DFT results

## rhombohedral YOF (space group R-3m), Ag on Y's site
r2SCAN meta-GGA results
Bader charge on Ag for defect charge state q = +2: 1.23 e
Bader charge on Ag for defect charge state q = -1: 0.99 e
Bader charge on Ag for defect charge state q = -2: 0.67 e
Bader charge on Ag for defect charge state q = -4: -0.47 e